First-principles data

Formula, Space group, System, Functional, Remark, Lowest stable charge state q_min [e]
monoclinic gallium(III) oxide, -, vacancy-zirconium pair (VO–ZrGa), HSE06, shallow levels aren't counted, 0
baddeleyite (zirconium dioxide), -, silicon-germanium pair (SiZr–GeZr), HSE06, some electrons of Ge_Zr–Si_Zr(-4) may be the host's own; a level of Ge_Zr–Si_Zr may be missing; shallow levels aren't counted, -4
alpha-quartz germania, "P3121, trigonal", yttrium-phosphorus pair (YGe–PGe), HSE06, shallow levels aren't counted, 0